A Zn atom (bonded to 4 O; 3.84 Å from the defect) at an O vacancy holding one H (charge -1; as H on metal; the missing O was bonded to 2 Ga and 1 Zn; nearest metals Ga at 1.6 Å, Zn at 2.0 Å, Ga at 2.9 Å, Zn at 3.0 Å and Zn at 3.3 Å) in amorphous GaZnO_x (Ga/Zn = 1/5) was studied in DFT-r2SCAN (remark: not checked against measurements; a learned potential made the glass; metals trap two of the electrons, and in HSE06 such forms are almost never as stable as charge +1; without the cell's charged background, about 0.2 eV higher per unit of positive charge; with the core hole its sign may differ), where its initial-state zinc 1s core-electron binding energy minus its mean value in the film without defects equals 0.13 eV and its initial-state Zn 1s core-level shift (CLS) from the same atom's binding energy in the pristine structure equals -0.10 eV.

a zero-bias MIM junction of FE ZrO2(111) (Pca2_1) with Ru(0001) on both sides (6 cation planes thick, hcp Ru strained to fit the film, abrupt single-domain model, polarization counted from cubic fluorite, with 1/2 F added for each outermost cation at its top interface, at the bottom electrode) was studied in LDA on r²SCAN+rVV10 geometries (remark: the same calculation in r2SCAN+rVV10 missed its lab check; rough, as the potential in the film isn't linear; includes any change in the interface's bonding), where its n-type SBH difference between polarization states (away from minus toward the electrode) equals -0.14 eV.

Within rev-vdW-DF2, the reaction Co(Me-amd)* + H* → Co* + HMe-amd* on Co/Si-terminated CoSi2(110) (HMe-amd: N,N'-dimethylacetamidine, Me-amd: N,N'-dimethylacetamidinate) (remark: this method puts whole depositions too far uphill) is found to have an energy of reaction with all species adsorbed separately of -0.23 eV.

Within r²SCAN ΔSCF, an O atom (neighbours Ga at 1.83 Å (which has 4 O), Zn at 1.92 Å (4 O), Ga at 1.97 Å (4 O), Zn at 2.37 Å (5 O); 2.63 Å from the defect) at interstitial H (charge -1; as H on metal; nearest metals Ga at 1.6 Å, Ga at 2.7 Å, Ga at 2.9 Å, Zn at 3.2 Å and Zn at 3.4 Å) in amorphous oxide with a metal composition of In:Ga:Zn = 1:2:1 (remark: not checked against measurements; a learned potential made the glass; usually not the lowest form at this charge; without the cell's charged background, about 0.2 eV higher per unit of positive charge) is found to have an O 1s XPS binding energy shift vs. the mean over O atoms in the defect-free film of 0.25 eV.

polar orthorhombic (Pca21) Hf0.25Zr0.75O2 with Ba on 3.12% of the cation sites and compensating vacancies on 1.56% of the O sites (fully relaxed, one Zr24Hf7BaO63 SQS, uniform shift-across (SA) switching path through Pbcm, O passing through the cation planes) was studied in DFT-PBEsol (remark: not checked against measurements), where its ferroelectric switching barrier equals 135.7 meV per formula unit, its energy difference between the reversed and initial states at fixed dopant positions equals 0.2 meV per formula unit and its switched charge density along c divided by two (P_s) equals 63.7 μC/cm².

The (111) surface of SrTiO3 (Pm-3m) (cubic perovskite structure, 15.8 Å slab, relaxed in the 1×1 cell, a cut that shares one atomic plane's atoms between the two sides, with O outermost on one side and Sr and O on the other, on the side cut with O outermost, for the O atom 2.21 Å below the outermost atom) was studied in DFT-r2SCAN (remark: in r2SCAN the structure is unstable, or nearly so, even before it's strained; may depend on the slab's thickness), where its out-of-plane displacement Δz from the bulk site (positive outward) equals -0.20 Å, its lateral atomic relaxation from the bulk-truncated position equals 0.29 Å, its partial charge from Bader analysis equals -1.27 e and its d_min(O-Ti) equals 1.821 Å.

an O vacancy with added N near the interface of amorphous Al2O3 on ZnO(11-20) (0.5 Å into the ZnO from interface 1) was studied in DFT-r2SCAN (remark: one site in one model; a metastable level in HSE06; the same calculation in HSE06 missed its lab check), where its defect transition level (0/-1) above E_V of ZnO equals 0.27 eV.

Within DFT-PBEsol, Cu randomly substituted for Al in scandium trialuminide (Pm-3m, #221) (Al-site fraction 8%, overall site fraction 5.8/100) is found to have a r.m.s. atomic displacement √⟨u²⟩ relative to the lattice sites of 0.06 Å and a largest principal strain against the equal-volume perfect lattice in any cell, good to 2 points of 0.2 %.

Within r²SCAN+rVV10//rev-vdW-DF2, Rh(acac)(cod) adsorbed on Rh(211) precovered with 11.2 H per nm² (1.78 nm² cell, acac: acetylacetonate, cod: 1,5-cyclooctadiene) (remark: the same calculation in rev-vdW-DF2 missed its lab check on clean surfaces; the slab's lower magnetic state isn't used) is found to have an adsorption energy (negative values indicate binding) of -3.06 eV and an adsorption energy difference from the bare surface (positive if weaker) of 1.19 eV.

Within rev-vdW-DF2, the band of the C-C stretch of CH bonded to two C and Ru (mixed with the bend of CH bonded to two C and Ru; 2 modes per cell) at the reacting site after the step N-H* + Ru(EtCp)(dmpd) → N-Ru(EtCp)* + Hdmpd (dmpd = 2,4-dimethylpentadienyl) on β-Si3N4(0001) with 6.0 NH2 and 6.0 NH per nm² (1.5 nm² cell) (remark: not checked against measurements; the product may have lower forms) is found to have a per-cell infrared absorption intensity for light polarized normal to the surface of 0.3 km/mol.

An arsenic dopant on an oxygen site (As_O) in m-hafnium dioxide (3-fold O site, q = +1, relaxed to an off-site As_i–V_O-like geometry, no phonon–carrier scattering, defect density 1e20 cm⁻³, isotropic average) was studied in HSE06 (partly with r²SCAN force constants) + T-matrix and Boltzmann transport (remark: the same calculation in r2SCAN missed its lab check on dopants that give free carriers; the defect's scattering is probably a little low; the host's anharmonic force constants fit less well than usual), where its phononic thermal conductivity k_ph at 200 K equals 13.0 W/m-K, its phononic thermal conductivity k_ph at 400 K equals 7.43 W/m-K and its phononic thermal conductivity k_ph at 600 K equals 5.40 W/m-K.

Within ωB97X-D3(BJ), the gas-phase reaction Mo(cyclo[CH2CHCHCHCHCHCH])(CO)2 + Si(CH3)(OSiH3)3 → Mo(cyclo[CH2CHCHCHCHCHCH])(Si(OSiH3)3)(CH3)(CO)2 (second reactant: a molecular model of a methyl; surface modeled: a low-k organosilicate) (remark: the path may end in a higher isomer of the product) is found to have a net atomic charge of Mo in the product from Hirshfeld population analysis of 0.32 e.

Within r²SCAN+rVV10, a zero-bias MIM junction of FE Hf0.5Zr0.5O2(001) (Pca2_1) with Zr(0001) on both sides (8 cation planes thick, ordered alloy, hcp Zr strained to fit the film, abrupt single-domain model, polarization counted from cubic fluorite, polarized from bottom to top, with one O moved from the film's outermost layer into the electrode at the top interface, one per 79 Å², neutral cell, planes counted from the interface that the polarization points away from) (remark: not checked against measurements; the electrode is strained by up to 6.6%; an electrode reconstructed) is found to have a cation ⟨q_Bader⟩ in cation layer 1 of 2.22 e, a cation ⟨q_Bader⟩ in cation layer 2 of 2.66 e, a cation ⟨q_Bader⟩ in cation layer 3 of 2.67 e, a cation ⟨q_Bader⟩ in cation layer 4 of 2.67 e, a cation ⟨q_Bader⟩ in cation layer 5 of 2.67 e and a cation ⟨q_Bader⟩ in cation layer 6 of 2.67 e.

the protonolysis reaction TiBr4 + CH3C(O)OH → Ti(CH3C(O)O)Br3 + HBr in the gas phase was studied in r²SCAN-D4//ωB97X-D3(BJ) (remark: the same calculation in ωB97M-V missed its lab check on transition metals' reaction enthalpies), where its ΔH_rxn at 298 K equals 5.3 kJ/mol.

Mn on Ga's site next to P on N's site in wurtzite GaN (P63mc) (charge +1, spin 3/2, about Cs symmetry, nucleus: Ga with 4 N at 1.93 to 1.95 Å, 3.29 Å from the atom with the most spin, mean of 2 alike) was studied in PBEsol on HSE06 geometries, where its C_Q(⁶⁹Ga) equals 6.78 MHz and its integrated spin magnetization in the atom's Voronoi volume equals 0.014 electrons.

an extra Ag atom in porous organosilicate dielectric (SiCOH) with 2 CH3 : 3 Si (charge state q = +1, arithmetic mean over cells) was studied in HSE06 on r²SCAN geometries (remark: not checked against measurements; the glass is a bond-switching model; a lower path may be missing), where its barrier for 10 Å migration out of its deepest site equals 0.54 eV.

Within harmonic transition-state theory on rev-vdW-DF2, the surface reaction TiF4_ads → TiF3_ads + F_ads on Ti5Si3(0001), Si/Ti termination (remark: this method missed its lab check on barriers; the saddle has no imaginary mode on a rigid slab; the program warned about an electronic state) is found to have a log10 of the reactive sticking probability at 300 °C of 0.0.

N2H4* decomposition to NH2NH* and H* on the (111) face of iridium carrying 3.1 acetylacetonate groups per square nanometer (1.61 nm² cell, acac: acetylacetonate) was studied in optB88-vdW//rev-vdW-DF2 (remark: the same calculation in rev-vdW-DF2 missed its lab check on clean surfaces' barriers; the layer rearranges into a lower form than its reference; the layer rearranges into a higher form than its reference, and a lower one may exist; the layer has a lower arrangement that the search missed; the barrier may be too high, as the path starts above the reactants' lowest state; the search may have missed a lower arrangement of the layer), where its reverse barrier referenced to the products adsorbed separately equals 0.65 eV.

Within PBEsol on rescaled r²SCAN geometries, a freestanding nanowire (growth direction [100], diameter 1.47 nm) of titanium disilicide (Cmcm, #63) (Ti14Si28 per period, 42 atoms in total) (remark: not checked against measurements) is found to have an energy ΔE above the bulk crystalline phase (T = 0 K) of 0.510 eV atom⁻¹ and a (E − E_bulk)/A at 0 K (A the nominal surface area) of 2.14 J/m^2.

A W atom (in F4W; bonded to 4 F, and to 3 O of the surface) of the adsorbed product of the step WF5* → WF4* + F* (earlier: WF6 dissociates at its bond to F) on clean α-Al2O3(0001) surface (surface coverage 0.73 nm⁻²) was studied in PBEsol ΔSCF on r²SCAN+rVV10 geometries (remark: not checked against measurements; the product may have lower forms; less sure, as electrons probably drifted into a level that the hole pulls down; less sure for a transition metal in a compound), where its W 4f7/2 CLS relative to W coordinated to 6 F in an isolated WF6 molecule equals -3.63 eV.

the reaction Si3H8* → SiH3SiH2SiH2* + H* on Si-terminated tetragonal MoSi2(112) precovered with 4.0 N(CH3)2 per nm² (1.24 nm² cell) was studied in rev-vdW-DF2 (remark: not checked against measurements), where its energy of reaction with all species adsorbed separately equals -0.45 eV.

A Zn atom (bonded to 4 O; 3.09 Å from the defect) at interstitial H (charge -1; as H on metal; nearest metals Zn at 1.7 Å, Zn at 1.9 Å, Zn at 2.0 Å, Zn at 3.1 Å and Zn at 3.4 Å) in amorphous oxide with a metal composition of In:Ga:Zn = 1:3:6 was studied in HSE06 on r²SCAN geometries (remark: such values missed their lab check; a learned potential made the glass; usually not the lowest form at this charge; includes a lasting rearrangement of the glass), where its ⁶⁷Zn quadrupole coupling C_Q (eQV_zz/h) equals -23.0 MHz.

Within harmonic transition-state theory on r²SCAN+rVV10//rev-vdW-DF2, the surface step CH2C(CH)N* → CH2CN* + CH* on aluminum/copper-terminated η2-CuAl(001), cell axes b < c < a (remark: the same calculation in rev-vdW-DF2 missed its lab check on barriers; the surface itself rearranges) is found to have a log10 k_f(200 °C) in s⁻¹ of 0.1, a log10 k_f(300 °C) in s⁻¹ of 2.6 and a log10 k_f(400 °C) in s⁻¹ of 4.3.

an N(Si)2 dangling-bond defect near the interfaces of Si3N4 with the polar faces of GaN (2.7 Å into amorphous Si3N4 from interface 1 (Ga face, (0001), of GaN)) was studied in DFT-r2SCAN (remark: one site in one model; the glass itself may hold the carrier; the carrier is trapped on other atoms nearby; the same calculation in HSE06 missed its lab check), where its defect transition level (0/-1) above E_V of GaN equals 0.75 eV.

An O atom (neighbours Zn at 1.89 Å (which has 3 O), Zn at 1.96 Å (4 O), Zn at 2.00 Å (4 O), Zn at 2.10 Å (4 O); 2.46 Å from the defect) at an O vacancy (charge +2; the missing O was bonded to 1 In, 1 Ga and 2 Zn; nearest metals Ga at 1.9 Å, Zn at 2.3 Å, Zn at 2.3 Å, In at 2.8 Å and Zn at 3.4 Å) in amorphous oxide with a metal composition of In:Ga:Zn = 1:3:2 was studied in r²SCAN with a full core hole (remark: such values missed their lab check; a learned potential made the glass), where its O K-edge absorption onset shift relative to the same atom without the defect equals -0.08 eV and its O K-edge absorption centroid shift relative to the same atom without the defect equals -0.42 eV.

Within DFT-r2SCAN, IrSi (Pnma) is found to have an enthalpy of formation of -0.7 eV atom⁻¹. In the lab, IrSi (Pnma) shows a formation enthalpy of -134 kJ/mol (298 K).

H atom transfer from adsorbed CH3CH(CH3)CH3 to the Al-terminated Ni2Al3(10-11) surface, leaving CH3CH(CH2)CH3* was studied in harmonic transition-state theory on r²SCAN+rVV10//rev-vdW-DF2 (remark: the same calculation in rev-vdW-DF2 missed its lab check on barriers), where its log10 k_f(200 °C) in s⁻¹ equals 0.3, its log10 k_f(300 °C) in s⁻¹ equals 2.3, its log10 k_f(400 °C) in s⁻¹ equals 3.8, its common logarithm of the rate constant of the back reaction in s⁻¹ per site, at 300 °C and unit coverages equals -1.8 and its log10 of the reactive sticking probability at 300 °C equals -9.6.

Se on Si's site in diamond cubic Si (Fd-3m) (neutral) was studied in PBEsol (partly with r²SCAN force constants) + T-matrix and Boltzmann transport (remark: the same calculation in r2SCAN missed its lab check; rough, as its electronic state depends on the k-points; the force constants are rough; sensitive to a small gap between the defect's levels), where its critical defect concentration for a 10% drop in κ_L at room temperature equals 3.5e+18 cm⁻³ and its critical defect concentration for a 50% drop in κ_L at room temperature equals 7.1e+19 cm⁻³.

wurtzite GaN with Mg on 16.7% of the cation sites and Si on 16.7% of the cation sites ((0001) film at -2% biaxial strain, one quasi-random Ga32Mg8Si8N48 cell, uniform polarization reversal through the layered hexagonal structure) was studied in r²SCAN+rVV10 (remark: this method missed its lab check; real films switch at far lower fields), where its ideal coercive field from the steepest point of the switching energy profile, forward equals 52.1 MV/cm and its backward intrinsic coercive field (maximum-slope estimate from the switching path) equals 52.5 MV/cm.

The reaction Ga* + Hacac(g) → Ga(acac)* + H* (on O) at a top Ga atom (originally bonded to 3 O) on β-Ga2O3 (010), clean surface (1.37 nm² supercell) was studied in ωB97M-V//r²SCAN+rVV10 (remark: not checked against measurements; the surface is metastable, as it has a lower form), where its ligand uptake energy (negative = exothermic) equals -3.91 eV.

Within RPBE//rev-vdW-DF2, the reaction SiHCl3* → SiHCl2* + Cl* on Co/Si-terminated CoSi(100) precovered with 1.9 (Cp) per nm² (1.56 nm² cell) (remark: any barrier to entering the layer is left out; DFT didn't follow the whole path) is found to have an E_TS relative to the gas-phase reactant of 0.78 eV.

the gas-phase reaction BH2N(C(CH3)(NCH3))(CH3) → CH3NC(CH3)NCH2 + BH3 was studied in transition-state theory on ωB97M-V//PBE0-D3(BJ) with Lindemann falloff (remark: this method missed its lab check on main-group rates; the saddle lies below the separated products), where its log10 of the upper limit to the rate constant in s⁻¹ at 300 °C in 100 Pa of N2 equals -5.6.